Calculated properties

triclinic CaGe<sub>2</sub>O<sub>5</sub> [P-1, #2], Ti<sub>Ge</sub> defect (site 2 of 3), 1 out of 12 by DFT-PBEsol => substitutional energy -4.28 eV
NiAl3 [Pnma], Mn substituting for Ni, 1 in 8 by DFT-r2SCAN => substitutional energy 1.57 eV
Ta2V3Co [R-3m], Ti substituting for V, 1 in 12 by DFT-r2SCAN => substitutional energy 0.21 eV
tausonite (strontium titanate), Gd<sub>Sr</sub> defect, 1 out of 8 by DFT-PBEsol (remark: doubtful: the cell's symmetry or starting geometry may have kept it from a lower structure) => substitutional energy -0.34 eV
NaCl-type indium phosphide, Si<sub>In</sub> defect, 1 out of 16 by DFT-PBEsol => substitutional energy -0.05 eV
trigonal ScGeSb<sub>3</sub>Te<sub>7</sub> [P3m1, #156], Br<sub>Te</sub> defect (site 6 of 7), 1 out of 28 by r2SCAN+rVV10 => substitutional energy -0.20 eV
D88 pentatitanium trisilicide, Sb<sub>Ti</sub> defect (15-fold site), 1 out of 20 by rVV10 (remark: doubtful: it includes the strain energy of another functional's geometry) => substitutional energy 2.79 eV
tetragonal RuMnCaSi<sub>2</sub> [I-4m2, #119], Ga<sub>Si</sub> defect, 1 out of 10 by r2SCAN+rVV10 (remark: doubtful: it includes the strain energy of another functional's geometry) => substitutional energy 0.82 eV
rhombohedral bismuth selenide [R-3m, #166], K<sub>Bi</sub> defect, 1 out of 14 by HSE06+D3(BJ) (remark: doubtful: it includes the strain energy of another functional's geometry) => substitutional energy 0.48 eV
cubic FeMnSi<sub>2</sub> [Fm-3m, #225], Ni<sub>Mn</sub> defect, 1 out of 8 by DFT-HSE06 => substitutional energy -3.13 eV
orthorhombic AlGa<sub>3</sub>PSb<sub>3</sub> [Amm2, #38], Se<sub>Sb</sub> defect (next to 4 Ga), 1 out of 12 by rVV10 (remark: doubtful: it includes the strain energy of another functional's geometry) => substitutional energy -0.48 eV
orthorhombic ordered Sc<sub>0.5</sub>In<sub>0.5</sub>N [Pmc2<sub>1</sub>, #26], Zr<sub>Sc</sub> defect, 1 out of 8 by DFT-r2SCAN (remark: doubtful) => substitutional energy 0.83 eV
Na5PuO6 [C2/m], point defect F_O (site 1 of 2), 1/18 substitution by DFT-PBEsol => substitutional energy -1.47 eV
h-yttrium indium oxide, La<sub>Y</sub> defect (site 2 of 2), 1 out of 6 by DFT-HSE06 => substitutional energy 0.45 eV
monoclinic Pb<sub>4</sub>MgS<sub>2</sub>Se<sub>3</sub> [Cm, #8], Sb<sub>Pb</sub> defect (site 4 of 4), 1 out of 12 by DFT-HSE06 => substitutional energy 1.68 eV
trigonal Sn<sub>5</sub>Ge<sub>7</sub> [P3, #143], In<sub>Ge</sub> defect (next to 4 Sn), 1 out of 21 by SevenNet-l3i5 (machine-learned potential) => substitutional energy 0.35 eV
Ga2TeSe [P63mc], Bi substituting for Te, under +0.8% of biaxial strain in the (0001) plane, 1 in 8 by PET-OMat-S (machine-learned potential) (remark: doubtful: it includes the strain energy of another functional's geometry) => substitutional energy 1.40 eV
AuCu3-type uranium trialuminide, In<sub>Al</sub> defect, 1 out of 24 by DFT-PBEsol (remark: not the ground state) => substitutional energy 0.37 eV
tetragonal RhSrPF [P4/nmm, #129], In<sub>Rh</sub> defect, 1 out of 8 by DFT-HSE06 => substitutional energy 2.63 eV
triclinic Cd<sub>3</sub>Mg<sub>3</sub>S<sub>2</sub>Te<sub>4</sub> [P1, #1], Se<sub>Te</sub> defect (site 3 of 4), 1 out of 12 by DFT-PBEsol => substitutional energy -0.50 eV
trigonal ordered Zr<sub>0.25</sub>Ti<sub>0.75</sub>V<sub>2</sub> [P3m1, #156], Hf<sub>Ti</sub> defect (next to 1 Ti, 12 V and 3 Zr), 1 out of 9 by DFT-PBEsol => substitutional energy -0.24 eV
orthorhombic AuRbCsP [Amm2, #38], S<sub>P</sub> defect (6-fold site), 1 out of 8 by r2SCAN+D3(BJ) (remark: doubtful) => substitutional energy -0.42 eV
La3YO6 [R-3], P substituting for O (site 1 of 2), 1 in 24 by MS0 (remark: doubtful: it includes the strain energy of another functional's geometry) => substitutional energy 7.08 eV
AuNiBi [F-43m], Ag substituting for Ni, 1 in 8 by DFT-PBEsol => substitutional energy 0.37 eV